Simulation summary

We ran PBEsol ΔSCF on r2SCAN+rVV10 geometries on a surface W atom (bonded to 10 W, and to Cl and Hf of the adsorbate; 0.1 Å above the adsorbate-free surface's top heavy atom; one of 3 alike) beside the adsorbed product of the step HfCl4 → HfCl3* + Cl* on bare W(110) (coverage 0.88 per nm²) (remark: its lab check passed, but had no case like this; the product may have lower forms) and found that its core-level W 4f7/2 binding energy (from the Fermi level, calibrated to one measured line) is 31.27 eV and its core-level W 4f7/2 binding-energy shift (relative to the substrate's own line) is -0.12 eV.